First-principles data

crystal	case	theory	remark	Arrhenius activation energy Ea,des for desorption of the intact molecule, T = 250 °C [eV]	log10 k_des (k_des in s⁻¹) for desorption of the intact molecule at 150 °C	log10 k_des (k_des in s⁻¹) for desorption of the intact molecule at 250 °C
amorphous Si3N4 with surface densities of 4.3 NH2 and 4.3 NH per nm²	Mo(CO)6 adsorbed on a full inhibitor layer of butylamine (bound by BuNH2 → C4H11N*; 1.7 per nm²), less one molecule per cell,, 1.16 nm² of surface per supercell	transition-state theory on rev-vdW-DF2//r2SCAN+rVV10	not checked against measurements; one patch of a glass that a learned potential made; the slab has a lower form; with estimated vibrations	0.36	12.1	13.0